LAK gives tetragonal In2B3N5 in No. 119 a mean electron mass of 0.25 m_e.
AM05 predicts that B2 rhodium aluminide in No. 221 (biaxial ε_∥ = +2%, (110) plane) has a density of states within about 0.2 eV of the Fermi level of 0.335 states/eV per atom and a mean Fermi velocity of 5.027 10⁵ m/s.